Crystal & Case & Functional & Remark & Result \\
\hline
dried amorphous SiO$_{2}$ surface with strained, exposed Si and a free OH density of 1.4 nm⁻² & Si atom (bonded to 3 O and C, and to O of the surface) of intact adsorbed Si(nPr)(OMe)3, coverage = 0.69/nm2 & HSE06 ΔSCF on r2SCAN+rVV10 geometries & not checked against measurements; one small patch, and a learned potential made the glass; the surface is metastable, as it has a lower form & core-level Si 2p3/2 binding-energy shift (relative to Si bonded to 3 O and C in gaseous Si(nPr)(OMe)3) 1.56 eV \\
aqueous conversion of [Ba(C4H4O6)(H2O)7] (distorted bicapped square antiprismatic, singlet, ligand bound by 2 alcohol OH and 1 carboxyl O, protonated at coordinated alcohol O ×2) to [Ba(C4H4O6)(H2O)5] (dodecahedral, singlet, ligand bound by 2 alcohol OH and 1 carboxyl O, protonated at coordinated alcohol O ×2) & balanced by liquid water; ligand, in any protonation state: L-tartrate & LC-ωPBE-D3(BJ)/SMD//B3LYP-D4 with no outer waters & not checked against measurements & standard Gibbs free energy change at 25 °C -29.3 kJ mol⁻¹ \\